Li1 Lu1 Sn2 [P4/nmm, #129] / DFT (PBEsol) (remark: without LO-TO splitting) / maximum zone-center phonon frequency (no LO-TO splitting) 381 cm⁻¹
Al1 Hg1 N1 O1 [Pmma, #51] / MACE-MPA-0 (machine-learned potential) / lowest ω_opt(Γ) (< 0 if imaginary) 45.06 cm⁻¹
Al3 Ga2 O8 [C2/m, #12], -0.5% uniaxial strain along [100] / DFT (PBEsol) / density of states N(E) averaged over approximately EF ± 0.4 eV 0.382 states/eV per atom / E_strained − E_unstrained 0.162 meV per atom / uniaxial normal stress (compression negative) -0.941 GPa
In2 S2 Se1 Te1 Zn1 [P1, #1] / SevenNet-l3i5 (machine-learned potential) / lowest ω_opt(Γ) (< 0 if imaginary) 60.85 cm⁻¹